Calculated properties

Formula & Symmetry & Functional & Theoretical E$_{g}$ [eV] \\
\hline
SrPdBi2O6 & R3 & HSE06 & 2.15 \\